Simulation summary

- H atom transfer from adsorbed AlH2Cl to the Al-terminated Ni2Al3(10-11) surface, leaving AlHCl*: rev-vdW-DF2 r(Al···H) of the scissile bond in the transition structure 2.91 Å, ν‡ (magnitude of the imaginary frequency, fixed slab) 381 cm-1, q_ads(TS), net Bader charge -1.43 e, ZPE(TS) − ZPE(reactant state) -0.04 eV
- the reaction ZrCpCl2* + AlH3Cl* → ZrHCpCl2* + AlH2Cl* on Al-terminated D023-ZrAl3(110): rev-vdW-DF2 r(Al···H) of the scissile bond in the transition structure 2.28 Å, length of the forming Zr-H bond in the transition state 3.08 Å, ν‡ (magnitude of the imaginary frequency, fixed slab) 304 cm-1, q_ads(TS), net Bader charge -2.21 e, ZPE(TS) − ZPE(reactant state) -0.04 eV